First-principles data

Crystal & Symmetry & System & Functional & Remark & Result \\
\hline
monoclinic YScNb$_{2}$O$_{8}$ & P2, #3 & -1.5% biaxial strain in the (001) plane & MACE-MPA-0 (machine-learned potential) & - & energy difference ΔE with respect to the unstrained lattice 4.123 meV atom⁻¹; average in-plane normal stress (+ tensile, − compressive) -3.524 GPa \\
monoclinic Ga$_{7}$AlP$_{6}$Sb$_{2}$ & Pm, #6 & -1% biaxial strain in the (001) plane & PBEsol & - & energy difference ΔE with respect to the unstrained lattice 2.026 meV atom⁻¹; average in-plane normal stress (+ tensile, − compressive) -1.405 GPa \\
monoclinic ZrTiO$_{4}$ & P2/c, #13 & +2% biaxial strain in the (010) plane & r2SCAN & - & energy difference ΔE with respect to the unstrained lattice 6.222 meV atom⁻¹; average in-plane normal stress (+ tensile, − compressive) 3.862 GPa \\
trigonal K$_{2}$PdC$_{2}$ & P$\bar{3}$m1, #164 & -2.25% biaxial strain in the (10-10) plane, other dimensions held & r2SCAN & - & energy difference ΔE with respect to the unstrained lattice 13.66 meV atom⁻¹; average in-plane normal stress (+ tensile, − compressive) -4.204 GPa \\
InN & F-43m & +1% biaxial strain in the (111) plane & GFN1-xTB (tight binding) & - & energy difference ΔE with respect to the unstrained lattice 1.438 meV atom⁻¹; average in-plane normal stress (+ tensile, − compressive) 1.295 GPa \\
hexagonal Hg & P6/mmm, #191 & -1.6% uniaxial strain along [0001] & r2SCAN & - & energy difference ΔE with respect to the unstrained lattice 0.709 meV atom⁻¹; axial stress under uniaxial loading (tensile positive) -0.420 GPa; average Fermi velocity 10.89 10⁵ m/s \\
orthorhombic Ge$_{2}$SeTe & Pmn2$_{1}$, #31 & +2.25% shear strain between [001] and [010] & rev-vdW-DF2 & doubtful: the cells may differ in a second way, such as a distortion that only some of them made, so their differences needn't come from the stated change & energy difference ΔE with respect to the unstrained lattice 0.339 meV atom⁻¹; τ$_{shear}$ 0.083 GPa \\
orthorhombic Ba$_{2}$Ta$_{2}$O$_{7}$ & Imma, #74 & +0.75% biaxial strain in the (010) plane & PET-MAD-S 1.6 (machine-learned potential) & - & energy difference ΔE with respect to the unstrained lattice 1.223 meV atom⁻¹; average in-plane normal stress (+ tensile, − compressive) 1.735 GPa \\
RuCo2NiSi8 & P2/m & -1.2% biaxial strain in the (100) plane & SevenNet-l3i5 (machine-learned potential) & - & energy difference ΔE with respect to the unstrained lattice 1.848 meV atom⁻¹; average in-plane normal stress (+ tensile, − compressive) -1.777 GPa \\
rhombohedral CaGa$_{2}$As$_{2}$ & R$\bar{3}$m, #166 & +2% uniaxial strain along [11-20], other dimensions held & PET-OMAD-S (machine-learned potential) & - & energy difference ΔE with respect to the unstrained lattice 3.119 meV atom⁻¹; axial stress under uniaxial loading (tensile positive) 2.152 GPa \\
tetragonal Fe$_{4}$Co$_{3}$Ni & P4/mmm, #123 & +1.12% shear strain between [100] and [001] & MEAM (force field) & - & energy difference ΔE with respect to the unstrained lattice 0.660 meV atom⁻¹; τ$_{shear}$ 1.623 GPa \\
MgCdZn2O4 & R3m & -0.75% biaxial strain in the (0001) plane & SevenNet-0 (machine-learned potential) & - & energy difference ΔE with respect to the unstrained lattice 0.886 meV atom⁻¹; average in-plane normal stress (+ tensile, − compressive) -1.415 GPa \\
rhombohedral BaTiNi$_{2}$Sb$_{2}$ & R3m, #160 & +2% uniaxial strain along [0001] & MACE-MPA-0 (machine-learned potential) & - & energy difference ΔE with respect to the unstrained lattice 2.205 meV atom⁻¹; axial stress under uniaxial loading (tensile positive) 1.495 GPa \\
SnGeO4 & P2/c & -2.4% biaxial strain in the (100) plane & rigid-ion Morse (force field) & - & energy difference ΔE with respect to the unstrained lattice 16.43 meV atom⁻¹; average in-plane normal stress (+ tensile, − compressive) -10.76 GPa \\
rhombohedral MgZnSi$_{2}$O$_{6}$ & R3, #146 & -2.4% uniaxial strain along [11-20] & r2SCAN & - & energy difference ΔE with respect to the unstrained lattice 6.153 meV atom⁻¹; axial stress under uniaxial loading (tensile positive) -9.223 GPa \\
orthorhombic PbZrO$_{3}$ & Amm2, #38 & -1.2% biaxial strain in the (001) plane & PBE & - & energy difference ΔE with respect to the unstrained lattice 3.512 meV atom⁻¹; average in-plane normal stress (+ tensile, − compressive) -3.086 GPa \\
monoclinic MoSeTe & Pm, #6 & +0.5% uniaxial strain along [001] & rev-vdW-DF2 & - & energy difference ΔE with respect to the unstrained lattice 0.035 meV atom⁻¹; axial stress under uniaxial loading (tensile positive) 0.218 GPa \\
monoclinic Cd$_{5}$ZnS$_{5}$Se & P2, #3 & -1.5% uniaxial strain along [001] & SevenNet-l3i5 (machine-learned potential) & - & energy difference ΔE with respect to the unstrained lattice 0.577 meV atom⁻¹; axial stress under uniaxial loading (tensile positive) -0.469 GPa \\
orthorhombic Ga$_{3}$AlAs$_{4}$ & Pmm2, #25 & +2% uniaxial strain along [100] & GFN1-xTB (tight binding) & - & energy difference ΔE with respect to the unstrained lattice 1.978 meV atom⁻¹; axial stress under uniaxial loading (tensile positive) 1.360 GPa \\
orthorhombic Na$_{2}$Si$_{2}$O$_{5}$ & Ccc2, #37 & +1% biaxial strain in the (001) plane, other dimensions held & r2SCAN & - & energy difference ΔE with respect to the unstrained lattice 1.454 meV atom⁻¹; average in-plane normal stress (+ tensile, − compressive) 1.825 GPa \\
tetragonal MgCu$_{2}$Se$_{2}$ & P$\bar{4}$m2, #115 & +1% uniaxial strain along [100] & PBE & - & energy difference ΔE with respect to the unstrained lattice 0.343 meV atom⁻¹; axial stress under uniaxial loading (tensile positive) 0.592 GPa \\
Ge9Si7 & Pm & +2.4% biaxial strain in the (100) plane, other dimensions held & Tersoff (force field) & - & energy difference ΔE with respect to the unstrained lattice 15.23 meV atom⁻¹; average in-plane normal stress (+ tensile, − compressive) 4.503 GPa \\
GaAl2As3 & P3m1 & +2.4% biaxial strain in the (0001) plane, other dimensions held & PET-MAD-S 1.6+D3(BJ) (machine-learned potential) & - & energy difference ΔE with respect to the unstrained lattice 13.38 meV atom⁻¹; average in-plane normal stress (+ tensile, − compressive) 3.765 GPa \\
rhombohedral In$_{4}$Se$_{3}$S & R3m, #160 & -2.4% biaxial strain in the (0001) plane & r²SCAN+D3(BJ) & doubtful: it includes the strain energy of another functional's geometry & energy difference ΔE with respect to the unstrained lattice 5.697 meV atom⁻¹ \\